Calculations on scandium-doped Hf0.5Zr0.5O2 in the polar Pca2_1 phase, Sc on 6.25% of cation sites with compensating V_O on 1.56% of O sites ((001) film at +1% biaxial strain, one quasi-random Hf15Zr15Sc2O63 cell) with r2SCAN+rVV10 yield an effective coordination number of Sc of 6.1, a mean bond length of Sc of 2.144 Å, an effective coordination number of Hf of 6.7, a mean bond length of Hf of 2.136 Å, an effective coordination number of Zr of 6.6 and a mean bond length of Zr of 2.148 Å. Calculations on polar orthorhombic (Pca21) HfO2 with Sc on 6.25% of the cation sites and compensating vacancies on 1.56% of the O sites ((111) film at -3% biaxial strain, one quasi-random Hf30Sc2O63 cell) with r2SCAN+rVV10 yield an effective coordination number of Sc of 6.3, a mean bond length of Sc of 2.112 Å, an effective coordination number of Hf of 6.7, a mean bond length of Hf of 2.106 Å, an effective coordination number of O of 3.4 and a mean bond length of O of 2.105 Å. Calculations on Sc-doped antipolar orthorhombic Pbca ZrO2 with 6.25% Sc on the cation sites and 1.56% charge-compensating O vacancies on the O sites (clamped to the polar phase's (111) plane at +1% biaxial strain, in its own lowest orientation, one quasi-random Zr30Sc2O63 cell) with r2SCAN+rVV10 yield an effective coordination number of Sc of 6.3, a mean bond length of Sc of 2.153 Å, an effective coordination number of Zr of 6.7, a mean bond length of Zr of 2.153 Å, an effective coordination number of O of 3.4 and a mean bond length of O of 2.152 Å.